crystal & symmetry & case & method & remark & result \\
\hline
Ru & P6$_3$/mmc, No. 194 & Ti-Ti pair (Ti on Ru's site), 96-site supercell, 2.83 Å apart, on lattice sites 2.71 Å apart, sharing 4 host neighbours & PBEsol on rescaled r2SCAN geometries & the same calculation in r2SCAN missed its lab check on indium's pairs in Cu and Ag & binding energy (positive if they attract) -0.305 eV \\
[Ge(H$_3$SiO$_4$)$_2$(OH)$_2$](aq) & - & tetrahedral, singlet, ligand bound by 2 O, protonated at O ×6; ligand, in any protonation state: silicate & ωB97M-V/SMD//B3LYP-D4 with no outer waters & - & HOMO energy -11.472 eV; LUMO energy (may be a diffuse state) 0.359 eV; continuum solvation energy -136.2 kJ/mol; dipole moment 7.96 D \\
alpha-Ga$_2$O$_3$ & - & $\mathrm{P_{Ga}}$, charge +2, no free-carrier scattering, 1e20 defects/cm³, averaged over directions & r2SCAN + T-matrix and Boltzmann transport & this method missed its lab check on dopants that give free carriers; the defect's scattering is probably a little low & lattice thermal conductivity at 300 K (with only the defect's force-constant change) 15.0 W/(m K) \\
Si & - & ($\mathrm{Al_{Si}}$–$\mathrm{Ni_{i}}$) defect complex, charge 0, spin 1/2, about Cs symmetry, nucleus: Si with 4 Si at 2.34 to 2.36 Å, 4.51 Å from the atom with the most spin, mean of 2 alike & HSE06 & - & net spin on the atom (in its Voronoi cell) 0.019 electrons; net s spin on the atom (in its PAW sphere) 0.002 electrons; net p spin on the atom (in its PAW sphere) 0.009 electrons \\
amorphous HfO$_2$ surface bearing 6.7 OH groups per nm² & - & reaction O-H* + Hf(MeCp)2Me(OMe) → O-Hf(MeCp)2Me* + MeOH (Hf(MeCp)2Me(OMe) = methoxo(methyl)bis(methylcyclopentadienyl)hafnium) at a full inhibitor layer of bis(dimethylamino)dimethylsilane (bound by SiMe2(NMe2)2 + H* → SiC4H12N* + C2H7N; 1.7 per nm²), less one molecule per cell,, 1.19 nm² cell & rev-vdW-DF2//r2SCAN+rVV10 & not checked against measurements; a spectator ligand has slipped on or left its metal; one patch of a glass that a learned potential made & reaction energy (from the separated reactants to the adsorbed products) -0.09 eV \\
single C-for-Cu substitution 3.5 Å under the terminating Al plane of θ-CuAl$_2$(001) & - & C relaxes off the site & rev-vdW-DF2 & - & height of C above the clean surface's top atoms -4.33 Å; displacement of C from the lattice site 2.12 Å; distance from C to the nearest Al 1.94 Å; Bader charge of C -2.54 e; largest displacement of a host atom 0.54 Å \\
low-density non-crystalline InGaZnO$_4$ (mass density 5.24 g/cm³) & - & O atom (bonded to 2 In and 1 Ga; 3.12 Å from the defect) at an O vacancy (charge +2; the missing O was bonded to 2 In and 1 Ga; nearest metals In at 2.4 Å, Ga at 2.5 Å, In at 2.6 Å, Ga at 3.2 Å and In at 3.4 Å) & r²SCAN & such values missed their lab check; a learned potential made the glass & quadrupole coupling C_Q of ¹⁷O 4.98 MHz; field-gradient asymmetry η 0.77 \\
polar dissociation of an isolated AlBrI molecule to AlBr⁺ and I⁻ by electron impact & - & - & PBE0-D3(BJ)//ωB97X-D3(BJ) & not checked against measurements & thermochemical threshold energy at 0 K 7.76 eV \\
methylated amorphous SiO2 (a model of SiOCH), with 2.8 Si-CH3 and 1.4 OH per nm² & - & reaction O-[C3H9Si]* + RuCp2 → O-Ru(C5H5)* + [C3H9Si]C5H5 (RuCp2 = bis(cyclopentadienyl)ruthenium) at a full inhibitor layer of (dimethylamino)trimethylsilane (bound by SiMe3(NMe2) + H* → SiC3H9* + C2H7N; 0.7 per nm²), 1.45 nm² cell, gas at 10 Pa & transition-state theory on HSE06-D3(BJ)//r2SCAN+rVV10 & not checked against measurements; a higher saddle may lie on the way; from a constrained structure, not a true saddle; one patch of a glass that a learned potential made; the slab may have a lower form; with estimated vibrations & log10 of the rate constant of the reaction from the adsorbed state in s⁻¹ (250 °C) -24.4 \\
sublimation 1/2 Al2(C6H9F3NO)2(Me)4(s) → AlC8F3H15NO(g) (C6H9F3NO has SMILES CC(C)(C)N=C([O-])C(F)(F)F) & - & molecular crystal, space group P21/c, 2 formula units per primitive cell, an ordered model of a disordered crystal & r2SCAN+rVV10//rev-vdW-DF2 & the same calculation in rev-vdW-DF2 missed its lab check on differences between like compounds & static sublimation energy (no vibrations) 104.2 kJ/mol; sublimation enthalpy at 298 K (estimated as the static energy minus 2RT) 99.3 kJ/mol \\
beta-Si$_3$N$_4$ & P6$_3$/m, No. 176 & $\mathrm{N_{i}}$, net spin 1 μB at charge -2 and 0 μB at charge -3, in a metastable form at charge -3 & DD-r2SCAN & one charge is never the lowest (negative U) & mass-weighted displacement ΔQ between the charge states (-2/-3) 1.46 amu^½ Å; largest displacement of an atom between the charge states (-2/-3) 0.17 Å \\
polar Pca2₁ phase of HfO$_2$ with 12.5 cat.% Ta and N on 6.25% of anion sites & - & stress-free, one quasi-random Hf28Ta4O60N4 cell, single domain, axis 1 the long one and 3 along the polarization as counted from fluorite & r2SCAN+rVV10 & not checked against measurements & piezoelectric constant e33 -1.21 C/m²; piezoelectric constant e31 -1.84 C/m²; piezoelectric constant e32 -1.52 C/m²; piezoelectric constant e15 -0.32 C/m²; piezoelectric constant e24 0.69 C/m² \\